Compound & Case & Functional & Remark & Result \\
\hline
amorphous In-Ga-Zn oxide (In:Ga:Zn = 4:2:3) & O atom (bonded to 1 In, 1 Ga and 1 Zn; 3.34 Å from the defect) (the lower in coupling of 2 such) at an O vacancy holding one H (charge -1; as H on metal; the missing O was bonded to 2 In and 2 Zn; nearest metals In at 2.1 Å, Zn at 2.2 Å, Zn at 2.3 Å, In at 2.4 Å and In at 2.8 Å) & r²SCAN & such values missed their lab check; a learned potential made the glass; it may ionize in a larger cell; metals trap two of the electrons, and in HSE06 such forms are almost never as stable as charge +1 & NQCC C_Q for ¹⁷O 4.15 MHz; η_Q 0.30 \\
amorphous mixed oxide of indium, gallium and zinc in the atomic proportions 2:1:3 & O atom (bonded to 3 In; to 4 In without the defect; 2.39 Å from the defect) at an O vacancy (charge +2; the missing O was bonded to 2 In, 1 Ga and 1 Zn; nearest metals In at 2.4 Å, In at 2.5 Å, Zn at 2.6 Å, Ga at 2.8 Å and Zn at 2.9 Å) & HSE06 on r2SCAN geometries & such values missed their lab check; a learned potential made the glass & NQCC C_Q for ¹⁷O 5.20 MHz \\
low-density amorphous InGaZnO₄ (5.53 g/cm³) & O atom (bonded to 1 In and 3 Zn; to 1 In, 1 Ga and 2 Zn without the defect; 3.99 Å from the defect) at interstitial H (charge -1; as a hydroxyl; nearest metals Ga at 2.4 Å, Zn at 2.5 Å, Ga at 2.7 Å, In at 2.9 Å and Zn at 3.0 Å) & r²SCAN & such values missed their lab check; a learned potential made the glass; metals trap two of the electrons, and in HSE06 such forms are almost never as stable as charge +1; includes a lasting rearrangement of the glass & NQCC C_Q for ¹⁷O 3.72 MHz; η_Q 0.45 \\
amorphous mixed oxide of indium, gallium and zinc in the atomic proportions 10:1:1 & O atom (bonded to 3 In and 1 Ga; 3.81 Å from the defect) at interstitial H (charge -1; as a hydroxyl; nearest metals Ga at 2.4 Å, In at 2.4 Å, Zn at 2.6 Å, In at 2.8 Å and In at 3.1 Å) & HSE06 on r2SCAN geometries & such values missed their lab check; a learned potential made the glass; metals trap two of the electrons, and in HSE06 such forms are almost never as stable as charge +1; includes a lasting rearrangement of the glass & NQCC C_Q for ¹⁷O -2.12 MHz \\
amorphous In-Ga oxide (In:Ga = 1:2) & O atom (bonded to 1 In and 2 Ga; 3.78 Å from the defect) at an O vacancy holding one H (charge +1; as H on metal; the missing O was bonded to 1 In and 3 Ga; nearest metals Ga at 2.1 Å, Ga at 2.1 Å, In at 2.2 Å, Ga at 2.4 Å and Ga at 3.2 Å) & LAK on r2SCAN geometries & such values missed their lab check; a learned potential made the glass & NQCC C_Q for ¹⁷O 2.94 MHz \\
a-GaZnO (Ga:Zn = 1:2) & O atom (bonded to 4 Zn at 1.94 to 2.00 Å) (the higher in coupling of 2 such), pristine, quenched model 2 & LAK on r2SCAN geometries & such values missed their lab check; a learned potential made the glass & NQCC C_Q for ¹⁷O 1.79 MHz \\
amorphous In-Ga-Zn oxide (In:Ga:Zn = 1:1:2) & O atom (bonded to 1 In, 1 Ga and 2 Zn; 3.62 Å from the defect) at interstitial H (charge +1; as a hydroxyl; nearest metals Zn at 2.3 Å, Zn at 2.5 Å, Ga at 2.5 Å, In at 2.9 Å and Ga at 3.0 Å) & HSE06 on r2SCAN geometries & such values missed their lab check; a learned potential made the glass; the sign means little, as η is near 1 & NQCC C_Q for ¹⁷O -2.57 MHz \\
a-Ga₂O₃ & O atom (bonded to 3 Ga; 2.60 Å from the defect) at an O vacancy holding two H (charge 0; as two H on metals; the missing O was bonded to 3 Ga; nearest metals Ga at 1.8 Å, Ga at 1.8 Å, Ga at 2.5 Å, Ga at 3.1 Å and Ga at 3.5 Å) & r²SCAN & such values missed their lab check; a learned potential made the glass & NQCC C_Q for ¹⁷O 6.43 MHz; η_Q 0.34 \\
amorphous mixed oxide of indium, gallium and zinc in the atomic proportions 3:1:1 & O atom (bonded to 2 In, 1 Ga and 1 Zn; 3.42 Å from the defect) at an O vacancy holding one H (charge +1; as H on metal; the missing O was bonded to 1 In and 3 Zn; nearest metals In at 2.0 Å, Zn at 2.1 Å, Zn at 2.2 Å, Zn at 2.7 Å and Zn at 3.2 Å) & HSE06 on r2SCAN geometries & such values missed their lab check; a learned potential made the glass & NQCC C_Q for ¹⁷O 2.82 MHz \\
amorphous mixed oxide of indium, gallium and zinc in the atomic proportions 3:1:2 & O atom (bonded to 3 In and 1 Zn; 3.02 Å from the defect) at an O vacancy holding two H (charge 0; as two H on metals; the missing O was bonded to 2 In and 1 Ga; nearest metals In at 1.8 Å, Ga at 2.1 Å, In at 2.4 Å, Ga at 3.1 Å and Zn at 3.4 Å) & r²SCAN & such values missed their lab check; a learned potential made the glass; includes a lasting rearrangement of the glass & NQCC C_Q for ¹⁷O -2.56 MHz; η_Q 0.34 \\
amorphous In-Zn oxide (In:Zn = 1:1) & O atom (bonded to 1 In and 3 Zn; 3.61 Å from the defect) at interstitial H (charge -1; as a hydroxyl; nearest metals Zn at 2.5 Å, In at 2.6 Å, In at 2.7 Å, Zn at 2.8 Å and In at 2.8 Å) & HSE06 on r2SCAN geometries & such values missed their lab check; a learned potential made the glass; it may ionize in a larger cell; metals trap two of the electrons, and in HSE06 such forms are almost never as stable as charge +1; includes a lasting rearrangement of the glass & NQCC C_Q for ¹⁷O -2.93 MHz \\
amorphous In-Ga-Zn oxide (In:Ga:Zn = 1:3:2) & O atom (bonded to 1 In, 1 Ga and 1 Zn at 1.82 to 2.05 Å), defect-free, quenched sample 3 & LAK on r2SCAN geometries & such values missed their lab check; a learned potential made the glass & NQCC C_Q for ¹⁷O 4.22 MHz \\
amorphous mixed oxide of indium, gallium and zinc in the atomic proportions 2:1:1 & O atom (bonded to 2 In and 1 Ga; 3.16 Å from the defect) at an O vacancy (charge 0; the missing O was bonded to 1 In, 1 Ga and 1 Zn; nearest metals Ga at 1.5 Å, In at 1.7 Å, Zn at 2.0 Å, Ga at 3.1 Å and Zn at 3.5 Å) & HSE06 on r2SCAN geometries & such values missed their lab check; a learned potential made the glass & NQCC C_Q for ¹⁷O 4.80 MHz \\
amorphous mixed oxide of indium, gallium and zinc in the atomic proportions 1:1:4 & O atom (bonded to 2 In and 1 Zn at 1.96 to 2.08 Å), pristine, quenched model 4 & r2SCAN with semicore states & such values missed their lab check; a learned potential made the glass & NQCC C_Q for ¹⁷O 5.93 MHz \\
amorphous mixed oxide of indium, gallium and zinc in the atomic proportions 4:1:1 & O atom (bonded to 2 In and 2 Zn; 2.97 Å from the defect) at an O vacancy holding one H (charge +1; as H on metal; the missing O was bonded to 3 In and 1 Zn; nearest metals In at 2.0 Å, In at 2.2 Å, Zn at 2.3 Å, In at 2.4 Å and Zn at 3.2 Å) & LAK on r2SCAN geometries & such values missed their lab check; a learned potential made the glass & NQCC C_Q for ¹⁷O 1.82 MHz \\
a-InZnO (In:Zn = 2:1) & O atom (bonded to 3 In and 1 Zn; 3.42 Å from the defect) at interstitial H (charge +1; as a hydroxyl; nearest metals In at 2.6 Å, In at 2.6 Å, Zn at 2.7 Å, Zn at 2.8 Å and Zn at 3.0 Å) & HSE06 on r2SCAN geometries & such values missed their lab check; a learned potential made the glass; includes a lasting rearrangement of the glass & NQCC C_Q for ¹⁷O -1.19 MHz \\
amorphous In-Ga-Zn oxide (In:Ga:Zn = 3:2:1) & O atom (bonded to 1 In and 2 Ga at 1.85 to 2.12 Å), defect-free, quenched sample 2 & r²SCAN & such values missed their lab check; a learned potential made the glass & NQCC C_Q for ¹⁷O 4.70 MHz; η_Q 0.77 \\
amorphous mixed oxide of indium, gallium and zinc in the atomic proportions 2:2:1 & O atom (bonded to 2 Ga and 1 Zn; 2.99 Å from the defect) at interstitial H (charge -1; as a hydroxyl; nearest metals Ga at 2.6 Å, In at 2.6 Å, Ga at 2.6 Å, In at 2.7 Å and Ga at 3.1 Å) & HSE06 on r2SCAN geometries & such values missed their lab check; a learned potential made the glass; it may ionize in a larger cell; metals trap two of the electrons, and in HSE06 such forms are almost never as stable as charge +1 & NQCC C_Q for ¹⁷O 6.12 MHz \\
amorphous In-Zn oxide (In:Zn = 1:5) & O atom (bonded to 4 Zn at 1.86 to 2.05 Å), defect-free, quenched sample 2 & r²SCAN & such values missed their lab check; a learned potential made the glass & NQCC C_Q for ¹⁷O -2.73 MHz; η_Q 0.40 \\
a-GaZnO (Ga:Zn = 5:1) & O atom (bonded to 3 Ga; 2.31 Å from the defect) at an O vacancy (charge +2; the missing O was bonded to 4 Ga; nearest metals Ga at 1.9 Å, Ga at 2.1 Å, Ga at 2.2 Å, Ga at 2.4 Å and Ga at 3.6 Å) & LAK on r2SCAN geometries & such values missed their lab check; a learned potential made the glass & NQCC C_Q for ¹⁷O 5.98 MHz \\
a-InGaO (In:Ga = 1:1) & O atom (bonded to 3 Ga; 3.50 Å from the defect) at interstitial H (charge +1; as a hydroxyl; nearest metals Ga at 2.4 Å, In at 2.7 Å, In at 2.8 Å, Ga at 3.1 Å and Ga at 3.3 Å) & LAK on r2SCAN geometries & such values missed their lab check; a learned potential made the glass & NQCC C_Q for ¹⁷O 5.59 MHz \\
a-InZnO (In:Zn = 1:3) & O atom (bonded to 2 In and 2 Zn; 3.48 Å from the defect) at an O vacancy holding one H (charge -1; as H on metal; the missing O was bonded to 2 In and 2 Zn; nearest metals Zn at 1.8 Å, In at 2.0 Å, In at 2.3 Å, Zn at 2.4 Å and Zn at 3.3 Å) & HSE06 on r2SCAN geometries & such values missed their lab check; a learned potential made the glass; it may ionize in a larger cell; metals trap two of the electrons, and in HSE06 such forms are almost never as stable as charge +1 & NQCC C_Q for ¹⁷O -3.66 MHz \\
a-InGaO (In:Ga = 3:1) & O atom (bonded to 3 In and 1 Ga; 2.76 Å from the defect) at an O vacancy (charge 0; the missing O was bonded to 3 In and 1 Ga; nearest metals Ga at 1.6 Å, In at 1.9 Å, In at 2.4 Å, In at 2.5 Å and In at 3.7 Å) & LAK on r2SCAN geometries & such values missed their lab check; a learned potential made the glass; the sign means little, as η is near 1 & NQCC C_Q for ¹⁷O -2.46 MHz \\
amorphous In-Zn oxide (In:Zn = 1:2) & O atom (bonded to 1 In and 3 Zn; 3.52 Å from the defect) at interstitial H (charge -1; as H on metal; nearest metals In at 1.9 Å, In at 1.9 Å, In at 3.1 Å, Zn at 3.1 Å and Zn at 3.2 Å) & HSE06 on r2SCAN geometries & such values missed their lab check; a learned potential made the glass; usually not the lowest form at this charge & NQCC C_Q for ¹⁷O -1.60 MHz \\
a-In₂O₃ & O atom (bonded to 4 In; 3.61 Å from the defect) at an O vacancy (charge +2; the missing O was bonded to 4 In; nearest metals In at 2.2 Å, In at 2.3 Å, In at 2.3 Å, In at 2.7 Å and In at 3.6 Å) & LAK on r2SCAN geometries & such values missed their lab check; a learned potential made the glass; includes a lasting rearrangement of the glass & NQCC C_Q for ¹⁷O 1.92 MHz \\
a-GaZnO (Ga:Zn = 1:1) & O atom (bonded to 1 Ga and 2 Zn; 3.74 Å from the defect) at interstitial H (charge -1; as a hydroxyl; nearest metals Ga at 2.4 Å, Zn at 2.4 Å, Ga at 2.7 Å, Ga at 2.8 Å and Ga at 2.8 Å) & r²SCAN & such values missed their lab check; a learned potential made the glass; metals trap two of the electrons, and in HSE06 such forms are almost never as stable as charge +1; includes a lasting rearrangement of the glass & NQCC C_Q for ¹⁷O 4.94 MHz; η_Q 0.60 \\
amorphous mixed oxide of indium, gallium and zinc in the atomic proportions 1:2:1 & O atom (neighbours Ga at 1.81 Å (which has 4 O), Ga at 1.89 Å (5 O), Zn at 2.07 Å (5 O), Zn at 2.43 Å (5 O); 2.55 Å from the defect) at an O vacancy holding one H (charge -1; as H on metal; the missing O was bonded to 1 In, 2 Ga and 1 Zn; nearest metals Ga at 1.6 Å, In at 1.8 Å, Ga at 2.1 Å, Zn at 2.6 Å and Zn at 3.6 Å) & LAK on r2SCAN geometries & such values missed their lab check; a learned potential made the glass; metals trap two of the electrons, and in HSE06 such forms are almost never as stable as charge +1 & NQCC C_Q for ¹⁷O -4.52 MHz; η_Q 0.84 \\